Ba2CaPbTi4O12 (Fmm2)
functional: HSE06
crystallographic density D_x: 6.035 g/cm3
mean nearest-neighbour distance: 2.006 Å
lattice parameter a: 7.791 Å
b-axis lattice constant: 11.24 Å
lattice parameter c: 11.38 Å
average bond length from Pb to its 11 closest atoms: 2.783 Å

Ba2Na2SeSF2 (Imma)
functional: HSE06
crystallographic density D_x: 4.148 g/cm3
mean nearest-neighbour distance: 2.725 Å
lattice parameter a: 6.183 Å
b-axis lattice constant: 6.183 Å
lattice parameter c: 19.67 Å
average bond length from Se to its 4 closest atoms: 2.864 Å

Zr2TiSe6 (P-31m)
functional: HSE06+D3
crystallographic density D_x: 5.257 g/cm3
mean nearest-neighbour distance: 2.591 Å
lattice parameter a: 6.405 Å
lattice parameter c: 6.262 Å
average bond length from Zr to its 6 closest atoms: 2.671 Å

Ca4MnCoTa2O12 (P-1)
functional: r2SCAN
crystallographic density D_x: 5.929 g/cm3
mean nearest-neighbour distance: 2.030 Å
lattice parameter a: 5.384 Å
b-axis lattice constant: 5.533 Å
lattice parameter c: 7.784 Å
average bond length from Mn to its 6 closest atoms: 1.950 Å